Simulation summary

Within r2SCAN+rVV10//rev-vdW-DF2, (CH3)2NNH2(a) → CH3N(CH2)NH2(a) + H(a) on the Cu(111) facet (remark: the same calculation in rev-vdW-DF2 missed its lab check) is found to have an activation energy (Ea) relative to the adsorbed reactant state of 1.21 eV and a transition-state energy referenced to the vapor-phase reactant of 0.02 eV.
Within rev-vdW-DF2, the reaction CH3CCH* → CH3CC* + H* on Ru(0001) (remark: this method missed its lab check) is found to have an activation energy (Ea) relative to the adsorbed reactant state of 0.64 eV and a transition-state energy referenced to the vapor-phase reactant of -2.47 eV.